MgTi₃Fe₄ (R3̄m) by WC -> net moment 0.2 μB/atom